ErTlSe2 (space group R-3m), (11-20) surface, 4.1 Å film by EV93 → largest local spin magnetic moment μ_spin 2.744 μ_B
Al5As4Sb (space group Cm), Si substituting for As (site 2 of 4), 1 in 20 by PET-OMat-S (machine-learned potential) → ΔE_sub 1.5 eV
Hf₂VSe₃Te₃ (space group Cm, #8), 2D slab, 2 ML by vdW-DF-cx → magnetic moment 0.2 μB/atom
In₃Al₂N₄As (11-20) (space group R3m, #160), 5.3 Å thick by PBEsol → theoretical VBM–CBM gap 0.3 eV
In2Se (space group P63/mmc), (0001) surface, 16.9 Å film by r2SCAN-L (remark: doubtful: it includes the strain energy of another functional's geometry) → specific surface energy 0.1 J/m²
Y4AuAg3 (space group P4/mmm), neutral Ag interstitial, 32-atom cell by r2SCAN → mean density of states in a window of roughly ±0.4 eV centred on EF 0.628 states/eV per atom
Zn3In2Se6 (space group R3), Sb substituting for Se (site 1 of 4), 1 in 18 by r2SCAN → unit-cell parameter a 7.010 Å, cell parameter along the c axis 20.21 Å, ⟨dNN⟩ (dopant site, 4-fold coordination) 2.648 Å, relative change in volume per atom 1.202 %
Co₂PdNi (100) (space group I-4m2, #119), 7.3 Å thick by HSE06 (remark: doubtful: it includes the strain energy of another functional's geometry) → specific surface energy 1.4 J/m²